| crystal | space group | functional | formation enthalpy [eV per atom] |
|---|---|---|---|
| Fe$_{19}$Si$_{12}$O$_{48}$ | P$\bar{1}$ | r2SCAN+U | -2.27 |
| La5Zn5Ga2 | C2/m | DFT-r2SCAN | -0.39 |
| La$_{3}$FeSn$_{3}$ | C2/m | DFT-r2SCAN | -0.68 |
| Y$_{5}$Ag$_{2}$Sb | I4/mcm | DFT-r2SCAN | -0.51 |
| Ta$_{2}$VFe$_{3}$ | P6$_{3}$/mmc | DFT-r2SCAN | -0.14 |
| CsCoO$_{2}$ | Cmce | r2SCAN+U | -1.41 |
| Na$_{3}$PmEr$_{2}$S$_{6}$ | C2/m | DFT-r2SCAN | -2.13 |
| Y2MnSbO7 | Imma | r2SCAN+U | -2.88 |